First-principles data

crystal	symmetry	case	method	remark	result
SiC	F-43m	Ge_C at the (111) intrinsic stacking fault, q = 0, with respect to the same defect in the bulk	PBEsol on rescaled r2SCAN geometries (VASP)	not checked against measurements	site energy (0.3 Å from the fault's middle towards the anion face, in hexagonal stacking) -0.039 eV; site energy (2.2 Å from the fault's middle towards the cation face, in hexagonal stacking) -0.024 eV
Ge	Fd-3m	K interstitial at the (111) ISF, defect charge +1, most favorable bulk site taken as zero	HSE06 on r2SCAN geometries (VASP)	not checked against measurements	site energy (1.6 Å from the fault's middle, beside 6 Ge) -1.258 eV